DFT results

We ran HSE06 on Ca2C4N4SeS3 [P1] (remark: doubtful: the cell and its end members may not have kept one structure) and found that its energy of mixing from CaC2N2S2 and CaC2N2Se2 in the C2/c structure is 1.534 meV/atom.